## Au3Sb2 (Ibam, no. 72)
DFT (r2SCAN) results
length of lattice vector a: 6.687 Å
unit cell dimension b: 11.39 Å
c: 5.917 Å

## Hf5Mo5Ge6 (P321, no. 150), bismuth-on-germanium substitution (Bi_Ge) (next to 2 Ge, 5 Hf and 4 Mo), 1 of 12 replaced
r2SCAN+SOC results
remark: doubtful: it includes the strain energy of another functional's geometry
substitutional energy: 2.64 eV

## CoNi4Cu (P4/mmm, no. 123)
DFT (PBEsol) results
density of states N(E) averaged over approximately EF ± 0.2 eV: 1.238 states/eV per atom
spin polarization near the Fermi level: -64.80 %
GH: 100.6 GPa
VRH Young's modulus: 262.0 GPa
c11: 391.9 GPa
c12: 93.04 GPa

## Y3Ru3Ga8 (C2/m), Ca substituting for Y (16-fold site), 1 in 6
DFT (LDA) results
density of states N(E) averaged over approximately EF ± 0.4 eV: 0.530 states/eV per atom

## YPdZn4 (F-43m, no. 216), copper-on-palladium substitution (Cu_Pd), 1 of 4 replaced
DFT (r2SCAN) results
length of lattice vector a: 7.295 Å
average of the 16 shortest interatomic distances from the doping site: 3.044 Å
volume change per atom: 0.112 %

## ScVCr2O6 (R3, no. 146), zinc-on-chromium substitution (Zn_Cr) (site 1 of 2), 1 of 8 replaced
DFT (r2SCAN) results
total spin magnetic moment of the cell: 14 μB
largest local magnetic moment (spin contribution): 2.539 μB

## RuPtNi2 (P4/mmm), (110) surface, 5.6 Å film
DFT (r2SCAN) results
electron work function: 5.08 eV

## Ba2YS3 (P-3m1, no. 164), (11-20) surface, 12.5 Å thin film
hybrid DFT (HSE06) results
remark: doubtful: it includes the strain energy of another functional's geometry
E_surf: 0.73 J/m²

## InAg (Pmma)
hybrid DFT (HSE06) results
calculated VBM–CBM gap: 0.00 eV

## CaNi3Si2 (P6/mmm, no. 191), zirconium-on-calcium substitution (Zr_Ca), 1 of 6 replaced
rMS-RPBEl results
remark: doubtful: it includes the strain energy of another functional's geometry
substitutional energy: -0.70 eV

## thortveitite-type Y2Si2O7, zinc-on-silicon substitution (Zn_Si), 1 of 6 replaced
r2SCAN+D3(BJ) results
substitutional energy: 9.78 eV

## PdNiSb (F-43m, no. 216)
DFT (r2SCAN) results
length of lattice vector a: 5.896 Å